DFT results

## orthorhombic BeSiAs2 [Pca21]
HSE06 results
theoretical band gap E_g: 1.66 eV

## PbLa6O4(PO4)4 [P-1]
HSE06 results
theoretical minimum vertical gap between the valence and conduction bands: 5.81 eV
calculated density: 5.61 g/cm^3
ΔE vs. competing phases: 33 meV atom⁻¹

## rhombohedral cadmium aluminate [R3m]
r2SCAN results
ΔH_f: -2.66 eV/atom
experiment: CdAl2O4 (phase not stated): formation enthalpy = -1919 kJ/mol (298 K)

## Na6Sn2(BO3)4(SO4) [Fd-3]
r2SCAN results
bulk modulus: 70 GPa

## KZnSiO2(BO3) [P212121]
r2SCAN results
total magnetic moment per atom: 0.00 μB/atom

## tetragonal Ba2LaBO5 [I4/mcm]
r2SCAN+U ΔSCF, scaled to measurement results
remark: in a strongly distorted host
est. first 4f-to-5d transition energy of Ce(III) in absorption: 2.90 eV

## sulvanite-type copper niobium sulfide
r2SCAN+rVV10 results
bulk modulus: 46 GPa

## cubic NbMn [Pm-3m], (211) facet, spin polarisation off
r2SCAN results
surface energy σ: 3.17 J/m2

## monoclinic Ca2TiO4 [P21/c]
r2SCAN results
self-trapping energy of the electron polaron: 0.94 eV
separation between the self-trapped electron level and the bottom of the conduction band: 2.24 eV
depth of the small electron polaron state localised on titanium: 2.24 eV

## trigonal La18InSn4VO36 [P3]
r2SCAN results
volume per atom: 17.3 Å³/atom

## Ca2CuH5 [Ama2]
derived from HSE06, and from the study of doping limits (r2SCAN+rVV10, against HSE06's band edges) results
Fermi energy range ΔE_F between the two doping limits: 1.66 eV

## monoclinic MgAu2O4 [C2/c]
r2SCAN results
ΔH_f: -0.97 eV/atom

## cubic Ir4Al3Si [Im-3m]
r2SCAN results
volume per atom: 13.3 Å³/atom

## orthorhombic K2PdAu2 [Cmce], (041) facet
r2SCAN+rVV10 results
surface energy σ: 0.53 J/m2

## hexagonal tantalum hemicarbide [P63mc]
r2SCAN results
calculated density: 14.97 g/cm^3
ΔE vs. competing phases: 29 meV atom⁻¹
atomization energy per atom: 8.51 eV/atom
DOS(E_F): 0.24 per eV per atom
experiment: Ta2C (P-3m1): density = 15.04 g/cm³ (X-ray); Ta2C (hexagonal): cohesive energy = 8.58 eV per atom (atomization energy from thermochemical data at 298 K)

## orthorhombic beryllium silicon nitride [Pca21]
HSE06 results
theoretical minimum vertical gap between the valence and conduction bands: 5.76 eV
calculated density: 3.27 g/cm^3
ΔE vs. competing phases: -129 meV atom⁻¹
experiment: BeSiN2 (wurtzite, P63mc): density = 3.12 g/cm³ (pycnometric)

## triclinic Ga2C4H12Te2IBr [P1]
r2SCAN results
calculated density: 3.07 g/cm^3
ΔE vs. competing phases: 22 meV atom⁻¹
atomization energy per atom: 3.55 eV/atom

## hexagonal MgIr [P63/mmc]
r2SCAN results
calculated density: 10.82 g/cm^3
ΔE vs. competing phases: 150 meV atom⁻¹
atomization energy per atom: 4.67 eV/atom
DOS(E_F): 0.74 per eV per atom

## orthorhombic Pd2Cu8AgAu13 [Cmmm], (112) facet
r2SCAN results
surface energy σ: 1.13 J/m2

## cubic zinc peroxide [Pa-3], (211) facet
r2SCAN results
remark: may be polar
surface energy σ: 1.17 J/m2

## tetragonal Ca4AuSb2 [I-42d]
r2SCAN results
total magnetic moment per atom: 0.00 μB/atom

## orthorhombic CsHf12In3Bi3 [Amm2]
r2SCAN+rVV10 results
crystal elongation from the Wulff construction: 1
flatness of the Wulff construction: 3.04
fraction of the Wulff shape covered by the predominant {hkl} family: 59 %
weighted surface energy of the Wulff shape: 0.85 J/m2
formation energy of a 5-nanometer particle: 0.030 eV/atom
sphericity of the Wulff shape: 0.75

## tetragonal sodium hexachlorozirconate [P42/mnm], face: (0 0 1)
r2SCAN+rVV10 results
{001} Wulff area fraction: 11 %

## trigonal Pd3Bi2Te2 [P3m1]
vdW-DF-cx results
total magnetic moment per atom: 0.00 μB/atom